First-principles data

AbC CaB-derived ZrSSe/SnSe₂ bilayer with the upper ZrSSe layer translated by 1/6 of the long diagonal, S-Zr-Se from the bottom, bottom-up stacking notation with anions in capitals, lattice-matched by strain, the AbC AbC registry lies at 1/3
functional: r²SCAN+rVV10
remark: not checked against measurements
E_rel (reference: AbC AbC stacking): 46.13 meV per unit cell
interlayer distance between facing atomic planes: 3.431 angstrom
potential step ΔV (upper minus lower vacuum): -150.2 mV